crystal & system & method & remark & result \\
\hline
an isolated pair of neutral Rh and Ta atoms & lowest electronic state found, relative to the separate atoms & scalar-relativistic Hartree-Fock & not checked against measurements; lacks spin-orbit coupling, which matters here & interaction energy ΔE$_{int}$ at 1.8 Å 3.481 eV; interaction energy ΔE$_{int}$ at 2 Å 1.377 eV \\
TiN(111), with a full layer of O in the places of the next N, and H on one O in three, carrying the product of O-H* + RuO4 → O* and (RuO4·H)* & H2 adsorbed, A = 0.93 nm² per cell & r2SCAN+rVV10 & not checked against measurements; a structure isn't fully relaxed; includes a rearrangement of the surface; the adsorbed molecule has a nearly broken bond; the reference surface relaxed to a lower form & non-dissociative adsorption energy (negative if bound) -1.09 eV \\
hydroxyl-terminated α-Al$_2$O$_3$(0001) (15.3 μ-OH/nm²) & band of the bend of CH bonded to two C and Hf (the 2nd highest in wavenumber of 8 such; one mode per cell) at the reacting site after the step O-H* + Hf(MeCp)2Me(OMe) → O-Hf(MeCp)2(OMe)* + CH4, in-plane cell area of 1.4 nm² & PBEsol & not checked against measurements; the product may have lower forms; rough, from few k-points & I$_{IR}$ per cell (in-plane, x + y) 1.5 km/mol \\
Si,C-codoped wurtzite Al$_{0.75}$Sc$_{0.25}$N with 8.33% of the cation sites occupied by Si and 8.33% of the anion sites by C & 0 GPa, Al$_{32}$Sc$_{12}$Si$_4$C$_4$N$_{44}$ quasirandom supercell, single configuration & r²SCAN & - & static relative permittivity ε$_r$ normal to c at constant strain 9.50; clamped static relative permittivity along the c axis 12.91 \\
electron-impact cracking of SnClBr$_3$ gas to SnClBr$_2$⁺ + Br + 2e⁻ & - & PBE0-D3(BJ)//ωB97X-D3(BJ) & not checked against measurements & 0 K thermochemical threshold energy 11.33 eV \\
thermal ALD of Mo on Mo(110) using Mo(PF$_3$)$_6$ and CH$_3$OH & doses: 10 Pa for 2 s then 100 Pa for 10 s, with 5 s purges & a mean-field microkinetic model on optB88-vdW//rev-vdW-DF2 (worse than guessing on published processes) & this model missed its lab check; saturation is unsure, as dense layers rebuild the surface; no growth of Mo, with solid MoC favoured; that may be false, as this functional puts deposition too far uphill & net Mo GPC at 100 °C 0.00 atoms/nm² \\
CCN* dissociation to C2* + N* at the (111) surface of rhodium & - & rev-vdW-DF2 & this method missed its lab check & intrinsic activation energy of the surface step, from the adsorbed reactant 2.06 eV \\
the gas-phase reaction BMe2(O2CH) → BHMe2 + CO2 & - & transition-state theory on ωB97M(2)//PBE0-D3(BJ) & not checked against measurements & common logarithm of the unimolecular rate coefficient in the high-pressure limit (s⁻¹), 200 °C -2.2; common logarithm of the unimolecular rate coefficient in the high-pressure limit (s⁻¹), 300 °C 0.6; common logarithm of the unimolecular rate coefficient in the high-pressure limit (s⁻¹), 400 °C 2.6 \\